{"formula": "pristine GaN (10-10) facet", "case": "F atom (in F5W; bonded to W, and to Ga of the surface) of the adsorbed product of the step WF6 → WF5* + F*, adsorption density 1.01 nm⁻²", "xc": "HSE06 ΔSCF on r2SCAN+rVV10 geometries", "remark": "its lab check passed, but had no case like this; the product may have lower forms", "F 1s BE (vs. E_vac of the adsorbate-free surface, one-point calibration to experiment) [eV]": 690.83}
{"formula": "pristine MgO (100) facet", "case": "F atom (bonded to C; F-C 1.37 Å) of intact adsorbed hexafluorobutadiene, adsorption density 0.71 nm⁻²", "xc": "HSE06 ΔSCF on r2SCAN+rVV10 geometries", "remark": "its lab check passed, but had no case like this; at best metastable, as a reacted form is lower", "F 1s BE (vs. E_vac of the adsorbate-free surface, one-point calibration to experiment) [eV]": 690.92}